formula; symmetry; system; functional; remark; result
an O vacancy in amorphous In-Zn oxide (In:Zn = 1:5); -; mean over 11 sites with 4 Zn around the O site; HSE06; "a learned potential made the glass; not checked against measurements"; lowest single-hop vacancy migration barrier, charge +2 0.75 eV
H3O⁺-assisted hydrolysis of the Nb–N bond of NbO(OH)2-NHNbO(OH)2 (a model cluster for the oxidized niobium nitride surface) in water; -; reactants plus 3 explicit H2O, etchant conc. 1 M, hydrolysis route; ωB97M-V/SMD//B3LYP-D4; "this method missed its lab check; rough, as its top isn't a saddle; the metal has fewer neighbors than in many solids, so may react far more easily than its film; the metal may hold too few waters; ωB97M-V's barriers on metals are below measured ones; forms with a further bridge, which can be much lower, were left out"; "gas-phase electronic contribution to the activation free energy at 25 °C 57.8 kJ mol⁻¹; implicit solvation term in ΔG‡ (25 °C) -5.7 kJ mol⁻¹; ZPE part of the Gibbs barrier (25 °C) -14.7 kJ mol⁻¹; thermal enthalpy term ΔH‡_therm of the Gibbs energy of activation at 25 °C 3.2 kJ mol⁻¹; −TΔS‡ at 25 °C -8.9 kJ mol⁻¹"
bare Cu(111) versus methylated amorphous SiO2 (a model of SiOCH), with 2.8 Si-CH3 and 1.4 OH per nm²; -; "initial uptake of RuO4 after the inhibitor acetic acid (100 Pa; a full layer wherever it stays), p_precursor = 10 Pa"; transition-state theory on optB88-vdW//r2SCAN+rVV10 (no better than guessing on published processes); "r2SCAN+rVV10 missed its lab check on sticking probabilities; first steps on ideal surfaces, not a film's selectivity; one patch of a glass that a learned potential made; the limits are for a further step that takes 1 s or no time; the slab may have a lower form; this approach missed its lab check on selectivity; uptake on Cu(111) is rough; uptake on SiOCH may be too low"; "lower limit of log_10[R_uptake(Cu(111))/R_uptake(SiOCH)] at 150 °C 4.2; lower limit of log_10[R_uptake(Cu(111))/R_uptake(SiOCH)] at 250 °C 1.6; lower limit of log_10[R_uptake(Cu(111))/R_uptake(SiOCH)] at 350 °C -1.4; upper limit of the common logarithm of the uptake rate on Cu(111) divided by that on SiOCH, 150 °C 11.1; upper limit of the common logarithm of the uptake rate on Cu(111) divided by that on SiOCH, 250 °C 10.2; upper limit of the common logarithm of the uptake rate on Cu(111) divided by that on SiOCH, 350 °C 10.8"
free pair of neutral strontium and hafnium atoms; -; head-on approach along the lowest potential curve found, at the stated c.m. energy; scalar-relativistic CCSD(T); "not checked against measurements; lacks spin-orbit coupling, which matters here"; "classical turning point at 1 eV 2.523 Å; classical turning point at 3 eV 2.176 Å; classical turning point at 10 eV 1.806 Å; classical turning point at 30 eV 1.502 Å; classical turning point at 100 eV 1.192 Å"
silicon (Si); Fd-3m; V substituting for Si at the 90° Shockley partial, Burgers vector 1/6⟨112⟩, line along ⟨110⟩, glide plane (111), core structure: glide set, with the double-period reconstruction, one defect per 15.4 Å of line; r2SCAN; -; "distance between vanadium and its closest atom in the bulk, charge -1 2.43 Å; Löwdin partial charge of V in the bulk for the -1 charge state 0.72 e; local magnetic moment of V in the bulk host, charge state -1 (Hirshfeld partitioning) 1.90 μ_B"
disilicon dinitride oxide (Si2ON2); Cmc21; Fe interstitial defect; r2SCAN; -; "Bader charge of the Fe atom in charge state +2 1.38 e; Bader charge of the Fe atom in charge state +1 0.83 e; Bader charge of the Fe atom in charge state -1 -0.19 e; Bader charge of the Fe atom in charge state -2 -0.70 e; Bader charge of the Fe atom in charge state -3 -0.71 e"
rutile TiO2 codoped with 2 Zn_Ti and 4 Ta_Ti per 12 f.u.; -; lowest arrangement found, stress-free, space group Cmm2, the ideal rutile cell's axes a ≤ b, single domain at 0 K and fixed strain; LDA; "the same calculation in r2SCAN+rVV10 missed its lab check; undoped rutile TiO2 comes out much too soft"; "directionally averaged static relative permittivity εr 64.7; a-axis static dielectric constant 72.5; b-axis static dielectric constant 72.5; static relative permittivity along the c axis 49.1"
Mo_W–H_ad defect pair in a free-standing trigonal-prismatic (2H) WS2 monolayer; -; -; dielectric-dependent range-separated hybrid r2SCAN; -; "preferred charge state when the Fermi level lies at the middle of the band gap 0.00 e; stable charge state, max. 1 e; most negative stable charge state -1 e"
a regular O atom near the interface of amorphous Al2O3 on amorphous InGaZn4O7; -; 1.0 Å into the amorphous InGaZn4O7 from interface 1, total charge +1, reaction: among the atoms of O-H, a step that breaks Zn-O and O-H and forms In-O and O-H; HISS + transition-state theory with a kT/h prefactor; "one path at one site in one model; a more direct path may be much lower; not checked against measurements"; "common logarithm of the forward rate coefficient in s⁻¹, with zero-point correction, at 125 °C 3.9; common logarithm of the forward rate coefficient in s⁻¹, with zero-point correction, at 400 °C 7.8"
reaction cyclo[CH(Si)CHCHCHCH]* → (Cp)* + Si* on Si-terminated TiSi(210) (axes b < c < a); -; -; harmonic transition-state theory on RPBE//rev-vdW-DF2; "the saddle has no imaginary mode on a rigid slab; the saddle is mainly another motion than the bond's breaking"; "log10 k_fwd (s⁻¹) at 200 °C 7.8; log10 k_fwd (s⁻¹) at 300 °C 8.7; log10 k_fwd (s⁻¹) at 400 °C 9.3; common logarithm of the rate constant of the back reaction in s⁻¹ per site, at 300 °C and unit coverages 3.9"
an antiparallel bilayer of HfSe2 in AbC AcB stacking; -; at +4% biaxial strain, sites lettered from the bottom, anions in capitals; r2SCAN+rVV10; not checked against measurements; "VBM at Γ relative to the vacuum level above -6.215 eV; contribution of layer 1 from the bottom to the valence band maximum 65 %; contribution of layer 2 from the bottom to the valence band maximum 35 %; conduction band minimum at M relative to the top vacuum level -4.873 eV; layer 1 contribution to the CBM (layers counted from the bottom) 28 %; layer 2 contribution to the CBM (layers counted from the bottom) 72 %"
amorphous indium zinc oxide with an atomic In:Zn ratio of 1:1; -; O atom (bonded to 2 In and 2 Zn at 1.90 to 2.29 Å), quenched sample no. 2, free of defects; r2SCAN with semicore states; "such values missed their lab check; a learned potential made the glass"; NQCC C_Q for ¹⁷O 2.73 MHz